{"formula": "YB6", "sg": "Pm-3m", "xc": "PBEsol+SOC", "D(E) averaged from about 0.4 eV below to about 0.4 eV above E_F [states/eV per atom]": 0.125}